Computed values

Q: What does RPBE give for Ru(0001) with Pb in a quarter of its top layer (remark: the added element's arrangement is assumed)?
A: The WF is 4.00 eV.

Task: estimate the r²SCAN+rVV10//rev-vdW-DF2 result for the (20-21) surface of Pd2Si (space group P-62m) (outer planes as cut: Si/Pd/Pd/Pd at depths of 0.0/0.1/0.7/1.4 Å) (remark: not checked against measurements; the surface reconstructs far from this termination).
Answer: WF 4.71 eV
In experiments on Pd2Si (P-62m), the work function is 5.1 eV (approximate mid-value of reported values).